Simulation summary

1. SnAs [C2/m]: DFT-HSE06 theoretical bandgap energy 0.50 eV
2. Nb6WZn [I4/mmm]: DFT-HSE06 lowest zone-center optical phonon frequency (negative if imaginary) 90.75 cm⁻¹
3. In3AlV2Hf [Fmm2]: DFT-HSE06 bulk elastic modulus 121 GPa
4. CuGdO2 [P6_3/mmc], under 4.5 GPa: PET-OMat-S (machine-learned potential) mean atomic volume 15.7 Å3/atom
5. Ta2PtPd [Cmmm], +1% biaxial strain in the (001) plane: PET-OMat-S (machine-learned potential) (remark: without LO-TO splitting) highest-frequency Γ mode without LO–TO splitting 182 cm⁻¹
6. PdCu4Bi [F-43m], on the lattice of PdCu4Sb: PET-OMAD-S (machine-learned potential) (remark: without LO-TO splitting) highest-frequency Γ mode without LO–TO splitting 328 cm⁻¹
7. LuFCl2 [C2/c]: DFT-HSE06 mean atomic volume 19.8 Å3/atom
8. Ti2CrFe [Fm-3m]: MACE-MPA-0 (machine-learned potential) mean atomic volume 13.3 Å3/atom
9. Ca2KRbSb2 [P4mm]: DFT-HSE06 mean atomic volume 40.4 Å3/atom
10. YZrCu2 [Fm-3m]: DFT-r2SCAN ΔEf -0.09 eV/atom
11. Mg5BaP4 [P-3m1]: DFT-HSE06 electron band mass 0.43 m₀
12. Sr2PtH4 [I4/mmm]: DFT (LDA) hole effective mass (harmonic mean over directions) 0.569 m₀
13. GaRuGe [F-43m]: PBEsol+SOC electronic density of states near the Fermi level (within about 0.2 eV) 0.575 states/eV per atom, mean carrier speed at the Fermi energy 6.808 10⁵ m/s
14. ordered In0.8Al0.2P [Imm2]: r2SCAN+D3(BJ) ΔEf -0.43 eV/atom
15. CsSnTlCl6 [P312]: evGW@r2SCAN theoretical bandgap energy 4.14 eV
16. TaNb4CN4 [P-6m2]: DFT-HSE06 lowest zone-center optical phonon frequency (negative if imaginary) 100.2 cm⁻¹